Computed values

CdAu5Pd (space group Cm) was studied in r2SCAN meta-GGA, where its net magnetic moment equals 0.00 μB per atom.

Ta4SiTe4 (space group Ibam) was studied in r2SCAN meta-GGA, where its net magnetic moment equals 0.00 μB per atom.

Within r2SCAN meta-GGA, Ti10ScAs12 (space group P31m) is found to have a net magnetic moment of 0.00 μB per atom.

ReSiN3 (space group P-3m1) was studied in r2SCAN+rVV10, where its net magnetic moment equals 0.00 μB per atom.